Computed values

amorphous InGaZnO4 (cooled at 3 K/ps), O atom (bonded to 3 In and 1 Zn at 1.97 to 2.27 Å), defect-free, quenched sample 4 | r²SCAN with semicore states (remark: such values missed their lab check; a learned potential made the glass; the sign means little, as η is near 1) | ¹⁷O QCC (C_Q): -2.28 MHz